Cu2ZnSiTe4 in I-4
functional: DFT-r2SCAN
electronic permittivity by r2SCAN: 10.97

tetragonal copper magnesium tin selenide in I-4
functional: DFT-r2SCAN
electronic permittivity by r2SCAN: 11.27

trigonal LiCaGaF6 in P-31c
functional: DFT-r2SCAN
electronic permittivity by r2SCAN: 2.09

orthorhombic Sc2(HPO3)3 in Pnma
functional: DFT-r2SCAN
electronic permittivity by r2SCAN: 3.01